GGA-PBE run on ZrGeO4 (Cmmm, orthorhombic), (100)-oriented surface, 9.8 Å thick film finished: theoretical band gap = 0.55 eV
HSE06@PBE run on SbAsO4 (P21/m, monoclinic), atomically thin sheet, 1-layer finished: theoretical band gap = 5.13 eV
GGA-PBE run on ScVSi2 (Pmn21, orthorhombic) finished: theoretical band gap = 0.00 eV
PW91 run on InAl2GaO6 (R3) finished: theoretical band gap = 2.91 eV